Simulation summary

## amorphous gallium zinc oxide with an atomic Ga:Zn ratio of 5:1, Ga atom (with a share of the trapped electrons; neighbours O at 1.84, 1.89 and 1.92 Å; nearest metal Ga at 2.45 Å; 1.56 Å from the defect) at an O vacancy (charge 0; the missing O was bonded to 2 Ga and 1 Zn; nearest metals Ga at 1.6 Å, Ga at 1.6 Å, Zn at 2.3 Å, Ga at 2.9 Å and Ga at 3.2 Å)
HSE06 ΔSCF on r2SCAN geometries results
remark: not checked against measurements; a learned potential made the glass
ΔBE(Ga 2p) relative to the Ga mean in the defect-free film: -0.27 eV